[PBEsol on HSE06 bands] β-NaFeO2-type MgSiN2, hole transport: drift mobility at 300 K = 24 cm²/(V s), weighted mobility at 300 K = 120 cm²/(V s), diffusion coefficient at 300 K = 0.62 cm²/s, momentum relaxation time at 300 K = 23 fs, acoustic branches share of resistance to nearest 5 percent = 25, conductivity mass at 300 K = 1.7 m_e
[HSE06+SOC] triclinic LiH4IO6·H2O in P-1, #2, free carriers (electrons): highest power factor over relaxation time (300 K) = 3.5 ×10¹⁰ W/(m K² s), highest power factor over relaxation time (600 K) = 8.6 ×10¹⁰ W/(m K² s), highest power factor over relaxation time (900 K) = 13 ×10¹⁰ W/(m K² s)
[r²SCAN+SOC] triclinic CuZn3InS5 in P1, #1, hole transport (remark: The undoped crystal's own electrons and holes change the coefficient by 10 μV/K or more up to 10¹⁸ per cm³ at 900 K, and the second set's often at heavier doping and lower temperature too. Those values hang on the gap, and on giving electrons and holes the same relaxation time. r2SCAN usually makes a gap too narrow. HSE06 gives these bands a gap of 2.18 eV): highest power factor over relaxation time (300 K) = 6.9 ×10¹⁰ W/(m K² s), highest power factor over relaxation time (600 K) = 15 ×10¹⁰ W/(m K² s), highest power factor over relaxation time (900 K) = 17 ×10¹⁰ W/(m K² s)
[r²SCAN+U+rVV10] tetragonal Fr2VCl6 in I4/mmm, #139: mean phonon frequency (Fr) = 46 cm-1, mean phonon frequency (V) = 242 cm-1, mean phonon frequency (Cl) = 167 cm-1
[r²SCAN+SOC] Ag2GeTeS2 in Imm2 (remark: The undoped crystal's own electrons and holes change the coefficient by 10 μV/K or more up to 10¹⁸ per cm³ at 600 K and up to 10¹⁹ at 900 K, and the second set's often at heavier doping and lower temperature too. Those values, of which some even have their sign reversed, hang on the gap, and on giving electrons and holes the same relaxation time. r2SCAN usually makes a gap too narrow. HSE06 gives these bands a gap of 0.97 eV): undoped Seebeck coefficient (a, 300 K) = -158 μV/K, undoped Seebeck coefficient (a, 600 K) = -191 μV/K, undoped Seebeck coefficient (a, 900 K) = -211 μV/K, undoped Seebeck coefficient (b, 300 K) = -727 μV/K, undoped Seebeck coefficient (b, 600 K) = -441 μV/K, undoped Seebeck coefficient (b, 900 K) = -324 μV/K
[r²SCAN+SOC] Ag2GeSe2S in Cmc21, electrons (remark: The undoped crystal's own electrons and holes change the coefficient by 10 μV/K or more up to 10¹⁸ per cm³ at 900 K, and the second set's often at heavier doping and lower temperature too. Those values hang on the gap, and on giving electrons and holes the same relaxation time. r2SCAN usually makes a gap too narrow. HSE06 gives these bands a gap of 1.05 eV): Seebeck coefficient at 600 K (doping 1e+18 per cm³) = -322 μV/K, Seebeck coefficient at 600 K (doping 1e+19 per cm³) = -154 μV/K, Seebeck coefficient at 600 K (doping 1e+20 per cm³) = -52 μV/K
[r2SCAN] hexagonal Al5C3N in P63/mmc, #194: Frohlich coupling (hole) = 2.1, Frohlich coupling (electron) = 0.77
[r²SCAN+U] rhombohedral Sr6InCr(BO3)6 in R-3, #148: formation energy = -2.99 eV per atom
[r²SCAN+rVV10] orthorhombic MnSbSe2Br in Pnma, #62, 300 K: frequency below which heat is carried in 100 nm grains (50%) = 37 cm-1, frequency below which heat is carried in 100 nm grains (90%) = 115 cm-1
[r2SCAN] CuInMo2O8 in C2/c: mean on site force constant (Cu) = 79 N/m, mean on site force constant (In) = 232 N/m, mean on site force constant (Mo) = 632 N/m, mean on site force constant (O) = 225 N/m
[r²SCAN+rVV10 and r²SCAN] rhombohedral TiP2Se6 in R3, #146: largest longitudinal e = 0.08 C/m², largest longitudinal d = 2.7 pC/N, largest shear d = 5.5 pC/N, size of hydrostatic d = 0.5 pC/N, largest longitudinal g = 22.6 mV m/N, largest thickness coupling k2 = 0.1 %
[r2SCAN] monoclinic Ag3GeSe2S2 in C2, #5, 300 K: frequency below which heat is carried (50%) = 21 cm-1, frequency below which heat is carried (90%) = 58 cm-1